DFT results

| Compound | Symmetry | Case | Theory | Remark | Result |
|---|---|---|---|---|---|
| Na₂Mn(SO₄)₂ | C2/c | (111) facet, top layer Na, then O | r2SCAN+U | - | lowest empty surface level below the bottom of the conduction band 0.70 eV; half the trace of the surface stress tensor (tensile positive) 0.2 N/m |
| tungsten sulfoselenide (WSeS) | P-3m1 | pair of S_Se and Se_S antisite defects, charge: 0 | r2SCAN+rVV10 | - | site-exchange energy for two neighboring atoms -0.13 eV |
| Cu₃Sb₀.₇₅Fe₀.₂₅S₄ | I-42m | substitutionally disordered alloy | DFT-r2SCAN | - | formation energy -0.34 eV atom⁻¹ |
| Tm₃B₅O₁₂ | Pmna | zirconium at the thulium position, site 4e, (x, y, z) = (0.13, 0, 0), μ limit with the lowest defect E_form | r2SCAN with HSE06 band edges | - | defect formation energy with E_F halfway between the VBM and CBM -0.16 eV |
| BaCa₅Te₆ | C2/m | lithium at the calcium position, defect at 2d (0, 0.5, 0.5), synthesis conditions under which it forms most readily | r2SCAN+rVV10 with HSE06 band edges | further charges may be stable | defect formation energy ΔH_D,q (q = 0, E_F = E_V) 1.13 eV; defect formation energy ΔH_D,q (q = -1, E_F = E_V) 1.23 eV |
| triclinic CaGe₂O₅ | - | oxygen self-interstitial | r2SCAN with HSE06 band edges | further charges may be stable | no. of unpaired electrons for defect charge 0 0.00; no. of unpaired electrons for defect charge -1 1; no. of unpaired electrons for defect charge -2 0.00 |
| C₁₈H₆Ca₃O₁₂ | R-3 | (0001) facet, top layer Ca, then 3 O | r2SCAN+rVV10 | - | E_surf 0.46 J/m² |
| Zr₅AlSb₃ | P6₃/mcm | (10-11) facet, top layer a half-occupied layer of Al, then Zr | DFT-r2SCAN | - | half the trace of the surface stress tensor (tensile positive) 1.8 N/m |
| CrB-type HfPt | - | (021) facet, top layer Pt, then Hf | DFT-r2SCAN | - | displacement of surface platinum atoms away from the middle of the slab -0.24 Å |
| Cd₄TeSe₃ | R3m | tellurium self-interstitial | DFT-HSE06 | - | (2+/0) defect level above the top of the valence band 0.07 eV; (2+/0) defect level below the bottom of the conduction band 0.85 eV |
| Ag₂CuAsSe₄ | I-4 | (110) facet, top layer Se, then AgAs | r2SCAN+rVV10 | - | work function Φ 5.70 eV |
| Zn₄V₂O₉ | P2₁ | - | DFT-r2SCAN | - | formation energy -2.07 eV atom⁻¹ |
| Y4N2S3 | Pnnm | F on S's site, site 4g at 0.3 0.8 0 | r2SCAN with HSE06 band edges | further charges may be stable | (+/0) defect level below the bottom of the conduction band 0.05 eV |
| CsNa₈B₂₁O₃₆ | I-4 | - | DFT-r2SCAN | - | formation energy -2.55 eV atom⁻¹ |
| grossite (calcium dialuminate) | - | (100) facet, top layer O, then Al | DFT-r2SCAN | - | displacement of surface oxygen atoms away from the middle of the slab -0.20 Å |
| TiCuSi2 | P4/nmm | (112) surface, ending in Si over Ti | DFT-r2SCAN | - | work function Φ 4.55 eV |
| ZnGa2S4 | P-42m | interstitial H | DFT-HSE06 | - | (+/-) defect level above the top of the valence band 2.55 eV; (+/-) defect level below the bottom of the conduction band 0.63 eV |
| potassium holmium double tungstate (KHoW₂O₈) | C2/c | (001) facet, top layer O, then O and O | DFT-r2SCAN | - | E_surf 0.76 J/m² |
| PaPt₅ | F-43m | (110) facet, top layer PaPt₃, then 2 Pt | DFT-r2SCAN | - | work function Φ 4.19 eV |
| diphosphorus pentoxide (P₂O₅) | Fdd2 | oxygen monovacancy, Wyckoff position 16b at (0.08, 0.31, 0.02) | r2SCAN with HSE06 band edges | further charges may be stable | full width at half maximum of the emission band at 300 K for electron capture at charge +2 1.04 eV |
| BaAlNbO₅ | C2/c | oxygen monovacancy, site (0.2, 0.43, 0.9), multiplicity 8, Wyckoff letter f | r2SCAN with HSE06 band edges | further charges may be stable | emission linewidth at 300 K for hole capture by the +1 charge state 0.71 eV |
| RuₓFe₁₋ₓSi (x = 0.233) | Pm-3m | substitutionally disordered alloy | DFT-r2SCAN | - | formation energy -0.32 eV atom⁻¹ |
| nowackiite (Cu₆Zn₃As₄S₁₂) | - | nitrogen at the sulfur position, Wyckoff position 9b at (0.11, 0.36, 0.74) | r2SCAN with HSE06 band edges | - | (0/-) defect level above the top of the valence band 0.07 eV; (0/-) defect level below the bottom of the conduction band 1.57 eV |
| Ag₂GeS₃ | Cmc2₁ | hole self-trapping | DFT-r2SCAN | no self-trapped carrier was found | energy gain upon self-trapping 0.00 eV |
| YNb₆Sn₆ | P6/mmm | (10-10) facet, top layer 2 Sn, then 4 Nb | DFT-r2SCAN | - | work function Φ 4.19 eV |
| Sr2V0.5Fe0.5O4 | I4/mmm | random alloy | r2SCAN+U | - | volume per atom 13.5 A^3/atom |
| aktashite (Cu₆Hg₃As₄S₁₂) | - | selenium at the arsenic position, 9b site (0.17, 0.12, 0.99), under growth conditions most favorable to the defect | r2SCAN with HSE06 band edges | further charges may be stable | defect formation energy ΔH_D,q (q = +1, E_F = E_V) 1.25 eV; defect formation energy ΔH_D,q (q = 0, E_F = E_V) 1.73 eV; defect formation energy ΔH_D,q (q = -1, E_F = E_V) 2.42 eV; defect formation energy ΔH_D,q (q = -2, E_F = E_V) 3.52 eV; defect formation energy ΔH_D,q (q = -3, E_F = E_V) 4.60 eV |
| CsPrS₂ | R-3m | praseodymium self-interstitial, under the most favorable growth conditions for the defect | r2SCAN+rVV10 with HSE06 band edges | - | defect formation energy ΔH_D,q (q = +3, E_F = E_V) -3.63 eV; defect formation energy ΔH_D,q (q = +2, E_F = E_V) -1.52 eV; defect formation energy ΔH_D,q (q = +1, E_F = E_V) 0.97 eV; defect formation energy ΔH_D,q (q = 0, E_F = E_V) 3.72 eV; defect formation energy ΔH_D,q (q = -1, E_F = E_V) 6.97 eV |
| chalcopyrite copper aluminum disulfide | - | silicon at the aluminum position | DFT-HSE06 | - | (+/-) defect level above the top of the valence band 2.36 eV; (+/-) defect level below the bottom of the conduction band 0.79 eV |
| NiPtSe₄ | P2/m | - | r2SCAN+rVV10 | - | exfoliation energy per unit area 25.6 meV Å⁻²; layer exfoliation energy (ΔE_exf) 99 meV/atom; monolayer IP 5.56 eV |
| CdZnSe₂ | R3m | fluorine at the selenium position, Wyckoff position 3a (0, 0, 0.62) | r2SCAN+rVV10 with HSE06 band edges | - | zero-phonon line for hole capture in charge state -1 1.14 eV; relaxation energy E_rel (hole capture, initial charge -1) 0.47 eV; avg. phonon energy (h⁺ capture at q = -1) 20 meV; Huang–Rhys factor S (lower bound, hole capture, q = -1) 23.7; classical activation energy for non-radiative capture of a hole by the defect with charge -1 0.23 eV; emission peak energy for radiative hole capture in charge state -1 0.66 eV |
| Ca₅CoO₆ | C2/m | (10-1) facet, top layer Ca₅CoO₆, then Ca₅CoO₆, from the bulk band edges | DFT-HSE06 | - | ionization energy 4.60 eV |